[PET-MAD-S 1.6 (machine-learned potential)] NbMo3Se7Te in P3m1 (remark: doubtful: it includes the strain energy of another functional's geometry): ΔHf = -0.73 eV atom⁻¹